First-principles data

hydroxylated monoclinic HfO2 (-111) facet with 2.3 terminal OH and 2.3 μ-OH groups per nm², Hf atom (in C2H6HfN; bonded to N, and to 4 O of the surface) of the adsorbed product of the step O-H* + (O)2Hf(NMe2)2* → (O)3Hf(NMe2)* + HNMe2 (earlier: Hf(NMe2)4 binds at O-H and loses NMe2 as HNMe2, then the grafted group loses NMe2 as HNMe2 to another O-H), coverage 0.76 per nm² by r²SCAN on r²SCAN+rVV10 geometries (remark: the product may have lower forms) -> Q_Bader of Hf (ground state) 2.44 e, Bader charge on core-ionised Hf, counting the hole's positive charge 2.54 e, Bader electrons gained by the adsorbate upon core-hole creation (overestimates the charge transfer) 0.59
Mo at the (21-31) twin boundary in hcp Ru, one solute atom per 0.93 nm² by RPBE (remark: the same calculation in r2SCAN missed its lab check) -> segregation energy at the most stable site, relative to a substitutional site in bulk Ru (negative = favorable segregation) -0.28 eV
cobalt at the coincidence-lattice interface of rhodium (111) with the (0001) face of β-phase Si3N4, substituting on the most open Rh site, one solute atom per 1.56 nm², matched at 25:3 surface cells, rotated by 30°, Si3N4 strained by 2% and 2% by r²SCAN (remark: not checked against measurements; an idealized interface, with no sites tried inside the Si3N4) -> solute segregation energy, referenced to a substitutional site in bulk Rh (negative values favour segregation) -0.26 eV
chlorine substituting for oxygen in amorphous indium zinc oxide with In:Zn = 2:1, mean over sites, Fermi level at the conduction band minimum, against ½Cl2 and ½O2 by HISS (remark: a learned potential made the glass; not checked against measurements; the sites that gave a value needn't be typical; some sites trap no further electrons; some of its traps are shallow in r2SCAN, and may ionise in a larger cell) -> formation energy of the defect in the -1 charge state 2.81 eV
Nb (Im-3m), jump of one solute Sn atom into a neighboring Nb vacancy, 2.86 Å jump with fractional vector 0.5, 0.5, 0.5 by LAK + a wind-force scattering model (remark: the same calculation in r2SCAN missed its lab check; its sign is often wrong in transition metals) -> electromigration wind-force coefficient K, Z*_wind × ρ, with j parallel to the jump vector (negative = force in the direction of electron flow) 88 μΩ cm
gaseous GeH3(vinyl), name: vinylgermane by binary-encounter-Bethe (BEB) theory on Hartree-Fock orbitals with an ωB97M-V threshold (remark: not checked against measurements) -> total EI cross section (100 eV) 8.77 Å², total EI cross section (200 eV) 6.69 Å², total EI cross section (500 eV) 3.80 Å², total EI cross section (1000 eV) 2.27 Å²
hydroxylated ZrO2 (monoclinic) (001), 7.5 bridging OH/nm^2, reaction O-H* + Zr(NMe2)4 → O-Zr(NMe2)3* + HNMe2 (first ligand exchange), 1.07 nm² cell by r²SCAN+rVV10 (remark: not checked against measurements) -> E(separated products, best site found) − E(separated reactants) -2.80 eV
nickel monoaluminide (Pm-3m), Sn_Ni center by r²SCAN (remark: not checked against measurements; may not be converged with the cell's size) -> relative formation energy of Sn (most stable site = 0) under extreme Ni-rich conditions, at which a native defect forms at no energy cost 3.20 eV, relative formation energy of Sn (most stable site = 0) under extreme Al-rich conditions, at which a native defect forms at no energy cost 1.15 eV, ΔEf relative to the most stable Sn site (midpoint chemical potentials) 2.17 eV
gaseous triethoxyborane (B(OEt)3), O atom (bonded to B and C; one of 3 alike), isolated molecule by r²SCAN ΔSCF on r²SCAN+rVV10 geometries -> O 1s CEBE (vs. vacuum, calibrated to one measured line) 537.93 eV, oxygen 1s core-electron binding energy shift (ΔCEBE) from O bonded to 2 H in gaseous H2O -1.97 eV, O 1s initial-state shift vs. O bound to 2 H in H2O(g) -0.21 eV, final-state effect on the O 1s core-electron binding energy shift from O bonded to 2 H in gaseous H2O -1.76 eV
perovskite LaInO3, stress-free, space group Pnma, pseudocubic axes a ≤ b ≤ c by GGA-PBEsol -> unit cell parameter a 4.107 angstrom, lattice parameter b 4.116 angstrom, length of lattice vector c 4.116 angstrom, Vf.u. 69.51 Å3
SiH2Cl2/freestanding 1L-MoS2 with V_S in the top S plane at a concentration of 1 per 16 sites of that plane, coverage 0.72 per nm², intact by ωB97M-V//r²SCAN+rVV10 (remark: not checked against measurements) -> Ead (negative values indicate attraction to the surface) -0.47 eV
gaseous MoO(N(SiH3)2)(OH)Br2 by ωB97X-D3(BJ) -> dipole moment 2.74 D
adsorbate-free Cu(111) surface, ordered monolayer of the thiol C4H10S (R-SH → RS* + ½ H2, R = butyl), 3.64 molecules per nm², 1 per cell by r²SCAN+rVV10 on rev-vdW-DF2 geometries (remark: this kind of calculation missed its lab check; without the metal adatoms that real thiolates bind; such changes were mostly too negative) -> work function difference (coated minus uncoated) -1.04 eV
rhodium aluminide (Pm-3m), free-standing 0.77 nm thick (111) film, 9 atomic layers, both faces Al-terminated, 300 K, current along [1-21] by r²SCAN (remark: not checked against measurements) -> width-normalised Sharvin conductance GSh/W 5.70 G₀/nm, ballistic conductance normalised to cross-sectional area 0.571 ×10¹⁵ S/m², specific ballistic conductance (G/A) divided by its bulk value 1.34, ratio of electrical conductivity to that of the bulk for a common constant relaxation time 1.28
Sb–Pb pair (neutral atoms, isolated), lowest electronic state found, spin-unrestricted by scalar-relativistic Hartree-Fock (remark: unlike r2SCAN's) -> number of spin-up minus spin-down electrons with the atoms 0.9 Å apart 3
fluorinated (110) face of rutile-phase SnO2 carrying 9.3 fluorine atoms per square nanometer, reaction Sn(HCOO)* + F* + HCOOH(g) → Sn(HCOO)2* + HF(g) at a top Sn atom (originally bonded to 5 O and 1 F), 1.29 nm² cell by r²SCAN+rVV10 (remark: not checked against measurements; a state may be metastable; sensitive to the slab's thickness) -> ΔE_rxn for the ligand-uptake step 0.73 eV